Computed values

## F at the Σ7(321)[-111] symmetric tilt GB in fcc Rh, dopant on Rh site, 1.23 dopant atoms/nm²
r²SCAN results
shortest F–Rh interatomic distance: 2.27 Å
Q_Bader of solute F: -0.69 e
grain boundary expansion relative to the clean boundary, measured along the boundary normal: -0.01 Å